{"formula": "rhombohedral PbB₂ZrO₆", "sg": "R-3", "case": "gallium substitutional on lead, 1/7 substitution", "xc": "hybrid DFT (HSE06)", "remark": "doubtful: it includes the strain energy of another functional's geometry", "energy of substitution [eV]": 2.11}
{"formula": "cubic Ti₅Rh₃", "sg": "Im-3m", "case": "copper substitutional on rhodium, 1/12 substitution", "xc": "DFT (r2SCAN)", "energy of substitution [eV]": 1.69}
{"formula": "rhombohedral SnSb₂Te₄", "sg": "R-3m", "case": "platinum substitutional on tin, 1/4 substitution", "xc": "optB86b-vdW", "remark": "doubtful: it includes the strain energy of another functional's geometry", "energy of substitution [eV]": 1.13}
{"formula": "thortveitite-type YDS", "case": "titanium substitutional on silicon, 1/6 substitution", "xc": "OFR2", "remark": "doubtful: it includes the strain energy of another functional's geometry", "energy of substitution [eV]": -0.74}
{"formula": "hexagonal HfRh₆Ge₃P", "sg": "P-6m2", "case": "arsenic substitutional on germanium, 1/9 substitution", "xc": "DFT (r2SCAN)", "energy of substitution [eV]": 0.14}
{"formula": "tetragonal Sc₂Pd₂Sn", "sg": "P4/mbm", "case": "gallium substitutional on tin, 1/6 substitution", "xc": "hybrid DFT (HSE06)", "energy of substitution [eV]": 0.43}
{"formula": "monoclinic Fe₂P₂O₇ (iron(II) pyrophosphate)", "sg": "C2/m", "case": "antimony substitutional on phosphorus, 1/6 substitution", "xc": "DFT-PBEsol", "remark": "doubtful: the cells may differ in a second way, such as a distortion that only some of them made, so their differences needn't come from the stated change", "energy of substitution [eV]": 4.04}
{"formula": "triclinic ordered Si₀.₅Ge₀.₁₈₇₅Sn₀.₃₁₂₅", "sg": "P1", "case": "arsenic substitutional on tin (next to 1 Ge and 3 Si), 1/10 substitution", "xc": "PET-OMat-S (machine-learned potential)", "energy of substitution [eV]": 0.26}